Task: estimate the r²SCAN with HSE06 band edges result for lithium at the calcium position in orthorhombic Ca2Sn (Wyckoff position 4c at (0.16, 0.25, 0.57), growth conditions giving the defect its lowest formation energy).
Answer: E_f(q = 0, E_F = E_VBM) 0.23 eV and E_f(q = -1, E_F = E_VBM) 0.24 eV

Q: What does r²SCAN+rVV10 with HSE06 band edges give for F on Se's site in CdZn3Se4 in Amm2 (site 2b at 0.5 0 0.86, in the growth that favours it most)?
A: The E_f(q = +1, E_F = E_VBM) is -0.35 eV, the E_f(q = 0, E_F = E_VBM) is 1.38 eV and the E_f(q = -1, E_F = E_VBM) is 2.82 eV.

Task: estimate the r²SCAN with HSE06 band edges result for interstitial nickel in Ba1 Ni1 O2 in Cmcm (in the growth limit that most favours this defect).
Answer: E_f(q = +1, E_F = E_VBM) 1.34 eV, E_f(q = 0, E_F = E_VBM) 2.86 eV, E_f(q = -1, E_F = E_VBM) 4.80 eV, E_f(q = -2, E_F = E_VBM) 6.47 eV and E_f(q = -3, E_F = E_VBM) 8.07 eV

Q: What does r²SCAN with HSE06 band edges give for sulfur at the oxygen position in O2 Zr1 in Pca21 (Wyckoff 4a (0.13, 0.43, 0.36), at the chemical potential limit that most favors the defect)?
A: The E_f(q = -3, E_F = E_VBM) is 17.84 eV and the E_f(q = -4, E_F = E_VBM) is 23.93 eV.